BaIr2In9 (space group P6/mmm), (11-20) surface, ending in half a plane of In over 2 In and BaIr2In3 | DFT-r2SCAN | surface energy 0.9 J/m²
Ti3N(10-10) slab (space group #167), top layer Ti3N, then Ti3N | DFT-r2SCAN | surface energy 2.5 J/m²
TiTe5(021) slab (space group #63), top layer a half-occupied layer of Te, then a half-occupied layer of Te and Te | r²SCAN+rVV10 | surface energy 0.2 J/m²
NbCuO3(010) slab (space group #14), top layer 2 O, then O | DFT-r2SCAN | surface energy 0.9 J/m²
ScRhO3 (space group P21/c), (001) surface, ending in half a plane of O over Sc, Sc, 2 O, 2 O, 4 Rh, 2 O, 2 O, Sc, Sc and 4 O | DFT-r2SCAN | surface energy 2.1 J/m²
Sn2AgYS4(100) slab (space group #10), top layer a half-occupied layer of YSn, then 2 S | DFT-r2SCAN | surface energy 0.3 J/m²
ThP7(001) slab (space group #19), top layer a half-occupied layer of P, then 2 P | DFT-r2SCAN | surface energy 0.7 J/m²
AuCa(110) slab (space group #63), top layer Au, then Ca | DFT-r2SCAN | surface energy 0.9 J/m²
Bi2TlCl7(100) slab (space group #2), top layer Cl, then Tl and Cl | r²SCAN+rVV10 | surface energy 0.2 J/m²
palmierite-type Sr3P2O8(0001) slab, top layer Sr, then 3 O | DFT-r2SCAN | surface energy 0.6 J/m²
Ti3AlC2 (space group P63/mmc), (10-12) surface, ending in half a plane of Al2C2 over Ti | DFT-r2SCAN | surface energy 2.6 J/m²
Pd3K2S4(001) slab (space group #70), top layer K, then 2 S | DFT-r2SCAN | surface energy 0.1 J/m²